Computed values

We ran r2SCAN+rVV10 on the reaction SiH3(NSi2H6) → SiH2(NSi2H6)* + H* at a full inhibitor layer of butanethiol (bound by BuSH → C4H9S* + ½ H2; 5.6 per nm²), less one molecule per cell, on bare TiN(100) (1.78 nm² cell) (remark: the reference layer relaxed to a lower form) and found that its Bader charge of the reacting Ti atom at the transition state is 1.88 e, its Bader charge of the reacting N atom at the transition state is -1.69 e, its Bader charge of the reacting Si atom at the transition state is 2.77 e and its Bader charge of the reacting H atom at the transition state is -0.46 e.